ωB97M-V/SMD//B3LYP-D4 run on aqueous reaction H2O2 + H14Si9 (SMILES [SiH2]1[SiH]2[SiH2][SiH]3[SiH2][SiH]1[SiH2][SiH]3[SiH2]2) → H2O + H14OSi9 (SMILES O1[SiH2][SiH]2[SiH2][SiH]3[SiH2][SiH]1[SiH]([SiH2]2)[SiH2]3), in pure water, 1 M undissociated molecules, continuum solvation only (remark: checked against only a few measurements) finished: ΔG of reaction (25 °C) = -472.0 kJ mol⁻¹, ΔE_rxn (electronic) = -488.5 kJ mol⁻¹
ωB97M-V/C-PCM//B3LYP-D4 run on aqueous reaction with reactants H2O and Si(OH)2(OSiH3)2 and products SiH3(OH) and Si(OH)3(OSiH3), in pure water, 1 M undissociated molecules, continuum solvation only (remark: checked against only a few measurements) finished: ΔG of reaction (25 °C) = 6.6 kJ mol⁻¹
LC-ωPBE-D3(BJ)/SMD//B3LYP-D4 run on solution-phase reaction H3PO4 + Ge(OH)3(NH2) → NH3 + P(O)(OH)2(OGe(OH)3) with water as the solvent, in pure water, 1 M undissociated molecules, continuum solvation only (remark: checked against only a few measurements) finished: ΔG of reaction (25 °C) = -14.9 kJ mol⁻¹
ωB97M-V/SMD//B3LYP-D4 run on reaction of Si(NH2)3(N(CH3)2) with HF in water to form CH3(NHCH3) and SiF(NH2)3, in pure water, 1 M undissociated molecules, continuum solvation only (remark: checked against only a few measurements; the continuum hydrates HF too weakly) finished: ΔG of reaction (25 °C) = -114.5 kJ mol⁻¹, ΔE_rxn (electronic) = -106.5 kJ mol⁻¹
r2SCAN-D4/SMD//B3LYP-D4 run on conversion of H3PO4 and GeH2(GeH3)2 to P(O)(OH)2(OGeH(GeH3)2) and H2 in aqueous medium, in pure water, 1 M undissociated molecules, continuum solvation only (remark: checked against only a few measurements) finished: ΔG of reaction (25 °C) = -7.6 kJ mol⁻¹
PBE0-D3(BJ)/SMD//B3LYP-D4 run on the aqueous reaction H2O + [BF2(OH)2]⁻ → HF + [BF(OH)3]⁻, undissociated molecules at 1 mol/L in pure water, no explicit solvent (remark: ωB97M-V favors borates' fluorination far too much, to judge by measurements; the continuum hydrates HF too weakly) finished: ΔG of reaction (25 °C) = 53.8 kJ mol⁻¹
DLPNO-CCSD(T)/CBS//B3LYP-D4 plus ωB97M-V/SMD solvation run on aqueous reaction with reactants H2O2 and SiH2(GeH3)2 and products H2O and SiH2(GeH3)(OGeH3), in pure water, 1 M undissociated molecules, continuum solvation only (remark: checked against only a few measurements) finished: ΔG of reaction (25 °C) = -424.5 kJ mol⁻¹
LC-ωPBE-D3(BJ)/SMD//B3LYP-D4 run on aqueous reaction HF + H4O6Si4 (SMILES O1[SiH]2O[SiH]3O[SiH]1O[SiH](O2)O3) → H5FO6Si4 (SMILES O[SiH]1O[SiH]2O[SiH](F)O[SiH](O1)O2), in pure water, 1 M undissociated molecules, continuum solvation only (remark: checked against only a few measurements; the continuum hydrates HF too weakly) finished: ΔG of reaction (25 °C) = -77.7 kJ mol⁻¹
DLPNO-CCSD(T)/CBS//B3LYP-D4 plus ωB97M-V/SMD solvation run on aqueous reaction with reactants HF and SiH3(OH) and products SiH3F and H2O, in pure water, 1 M undissociated molecules, continuum solvation only (remark: checked against only a few measurements; the continuum hydrates HF too weakly) finished: ΔG of reaction (25 °C) = -32.7 kJ mol⁻¹
DLPNO-CCSD(T)/CBS//B3LYP-D4 plus ωB97M-V/SMD solvation run on reaction producing Al(OH)2(NH2)(H2O) plus AlF(OH)2(H2O) from Al(OH)2(NHAl(OH)2(H2O))(H2O) and HF in aqueous medium, in pure water, 1 M undissociated molecules, continuum solvation only (remark: checked against only a few measurements; the continuum hydrates HF too weakly) finished: ΔG of reaction (25 °C) = -95.7 kJ mol⁻¹
r2SCAN-D4/SMD//B3LYP-D4 run on aqueous reaction with reactants Si(OH)2(CH3)(OSiH3) and HCl and products SiCl(OH)2(CH3) and SiH3(OH), in pure water, 1 M undissociated molecules, continuum solvation only (remark: checked against only a few measurements) finished: ΔG of reaction (25 °C) = 7.0 kJ mol⁻¹
PBE0-D3(BJ)/SMD//B3LYP-D4 run on aqueous reaction with reactants HF and GeH3(GeH3) and products GeH3F and GeH4, in pure water, 1 M undissociated molecules, continuum solvation only (remark: checked against only a few measurements; the continuum hydrates HF too weakly) finished: ΔG of reaction (25 °C) = -13.9 kJ mol⁻¹
r2SCAN-D4/SMD//B3LYP-D4 run on aqueous reaction Si(OH)2(OSiH3)(CH=CH2) + H2O → Si(OH)3(CH=CH2) + SiH3(OH), in pure water, 1 M undissociated molecules, continuum solvation only (remark: checked against only a few measurements) finished: ΔG of reaction (25 °C) = 4.4 kJ mol⁻¹
r2SCAN-D4/SMD//B3LYP-D4 run on aqueous reaction with reactants Cl2 and Si(OH)2(GeH3)2 and products SiCl(OH)2(GeH3) and GeH3Cl, in pure water, 1 M undissociated molecules, continuum solvation only (remark: checked against only a few measurements) finished: ΔG of reaction (25 °C) = -361.8 kJ mol⁻¹
LC-ωPBE-D3(BJ)/SMD//B3LYP-D4 run on aqueous reaction with reactants HF and SiH2(OH)(SiH3) and products SiH2F(OH) and SiH4, in pure water, 1 M undissociated molecules, continuum solvation only (remark: checked against only a few measurements; the continuum hydrates HF too weakly) finished: ΔG of reaction (25 °C) = -138.0 kJ mol⁻¹
PBE0-D3(BJ)/SMD//B3LYP-D4 run on HF + Zr(OH)3(OSi(OH)3) → SiF(OH)3 + Zr(OH)4 (in water), in pure water, 1 M undissociated molecules, continuum solvation only (remark: checked against only a few measurements; the continuum hydrates HF too weakly) finished: ΔG of reaction (25 °C) = -19.5 kJ mol⁻¹
DLPNO-CCSD(T)/CBS//B3LYP-D4 plus ωB97M-V/SMD solvation run on conversion of Si(CH3)3(NHSiH3) and H3PO4 to Si(CH3)3(OP(O)(OH)2) and SiH3(NH2) in aqueous medium, in pure water, 1 M undissociated molecules, continuum solvation only (remark: checked against only a few measurements) finished: ΔG of reaction (25 °C) = -48.2 kJ mol⁻¹
PBE0-D3(BJ)/SMD//B3LYP-D4 run on aqueous reaction with reactants H2O2 and SiHF(OH)2 and products H2O and SiF(OH)3, in pure water, 1 M undissociated molecules, continuum solvation only (remark: checked against only a few measurements) finished: ΔG of reaction (25 °C) = -438.7 kJ mol⁻¹
r2SCAN-D4/SMD//B3LYP-D4 run on solution-phase reaction Si(OH)(NH2)2(NHSiH3) + H2SO4 → SiH3(NH2) + Si(OH)(NH2)2(OS(O)2(OH)) with water as the solvent, in pure water, 1 M undissociated molecules, continuum solvation only (remark: checked against only a few measurements) finished: ΔG of reaction (25 °C) = -107.0 kJ mol⁻¹
r2SCAN-D4/SMD//B3LYP-D4 run on aqueous reaction with reactants H2O2 and InCl2(PH2)(H2O) and products H2O and InCl2(OPH2)(H2O), in pure water, 1 M undissociated molecules, continuum solvation only (remark: checked against only a few measurements) finished: ΔG of reaction (25 °C) = -276.4 kJ mol⁻¹
DLPNO-CCSD(T)/CBS//B3LYP-D4 plus ωB97M-V/SMD solvation run on the aqueous reaction H2O + Ga(OH)2(OGa(OH)2(H2O))(H2O) → Ga(OH)3(H2O) + Ga(OH)3(H2O), undissociated molecules at 1 mol/L in pure water, no explicit solvent (remark: checked against only a few measurements) finished: ΔG of reaction (25 °C) = 33.5 kJ mol⁻¹
ωB97M-V/SMD//B3LYP-D4 run on aqueous-phase reaction of Zr(OH)3(OZr(OH)3) with H2O to give two molecules of Zr(OH)4, in pure water, 1 M undissociated molecules, continuum solvation only (remark: checked against only a few measurements) finished: ΔG of reaction (25 °C) = 3.5 kJ mol⁻¹, ΔE_rxn (electronic) = 39.0 kJ mol⁻¹
ωB97M-V/C-PCM//B3LYP-D4 run on reaction producing InF(OH)(OOH)(H2O) plus In(OH)3(H2O) from In(OH)2(OInF(OH)(H2O))(H2O) and H2O2 in aqueous medium, in pure water, 1 M undissociated molecules, continuum solvation only (remark: checked against only a few measurements) finished: ΔG of reaction (25 °C) = 54.6 kJ mol⁻¹
ωB97M-V/SMD//B3LYP-D4 run on aqueous reaction with reactants CH3C(O)OOH and Si(OH)(GeH3)(SiH3)2 and products CH3COOH and Si(OH)(GeH3)(SiH3)(OSiH3), in pure water, 1 M undissociated molecules, continuum solvation only (remark: checked against only a few measurements) finished: ΔG of reaction (25 °C) = -522.1 kJ mol⁻¹, ΔE_rxn (electronic) = -528.4 kJ mol⁻¹
LC-ωPBE-D3(BJ)/SMD//B3LYP-D4 run on the aqueous reaction HF + SiF3(NHSiH3) → SiF4 + SiH3(NH2), undissociated molecules at 1 mol/L in pure water, no explicit solvent (remark: checked against only a few measurements; the continuum hydrates HF too weakly) finished: ΔG of reaction (25 °C) = -36.0 kJ mol⁻¹
PBE0-D3(BJ)/SMD//B3LYP-D4 run on aqueous reaction with reactants H2O2 and SiH2(OH)(SiH2PH2) and products H2O and SiH2(OH)(OSiH2PH2), in pure water, 1 M undissociated molecules, continuum solvation only (remark: checked against only a few measurements) finished: ΔG of reaction (25 °C) = -507.9 kJ mol⁻¹
DLPNO-CCSD(T)/CBS//B3LYP-D4 plus ωB97M-V/SMD solvation run on H2O + Ge(OH)3(NHGe(OH)3) → Ge(OH)3(NH2) + Ge(OH)4 (in water), in pure water, 1 M undissociated molecules, continuum solvation only (remark: checked against only a few measurements) finished: ΔG of reaction (25 °C) = -20.7 kJ mol⁻¹
ωB97M-V/C-PCM//B3LYP-D4 run on reaction producing AlF3(H2O) plus Al(OH)3(H2O) from Al(OH)2(OAlF2(H2O))(H2O) and HF in aqueous medium, in pure water, 1 M undissociated molecules, continuum solvation only (remark: checked against only a few measurements) finished: ΔG of reaction (25 °C) = -3.6 kJ mol⁻¹
r2SCAN-D4/SMD//B3LYP-D4 run on aqueous reaction with reactants H2O and Si2H6 and products SiH3(OH) and SiH4, in pure water, 1 M undissociated molecules, continuum solvation only (remark: checked against only a few measurements) finished: ΔG of reaction (25 °C) = -75.6 kJ mol⁻¹
ωB97M-V/SMD//B3LYP-D4 run on conversion of SiF2(OSiH3)2 and H3PO4 to SiF2(OSiH3)(OP(O)(OH)2) and SiH3(OH) in aqueous medium, in pure water, 1 M undissociated molecules, continuum solvation only (remark: checked against only a few measurements) finished: ΔG of reaction (25 °C) = 22.4 kJ mol⁻¹, ΔE_rxn (electronic) = 15.6 kJ mol⁻¹
ωB97M-V/SMD//B3LYP-D4 run on aqueous reaction with reactants Br2 and In(OH)2(SbH2)(H2O) and products SbH2Br and InBr(OH)2(H2O), in pure water, 1 M undissociated molecules, continuum solvation only (remark: checked against only a few measurements) finished: ΔG of reaction (25 °C) = -236.1 kJ mol⁻¹, ΔE_rxn (electronic) = -235.5 kJ mol⁻¹
PBE0-D3(BJ)/SMD//B3LYP-D4 run on aqueous reaction with reactants Si(NH2)(OSiH3)3 and H2O and products Si(OH)(NH2)(OSiH3)2 and SiH3(OH), in pure water, 1 M undissociated molecules, continuum solvation only (remark: checked against only a few measurements) finished: ΔG of reaction (25 °C) = 6.7 kJ mol⁻¹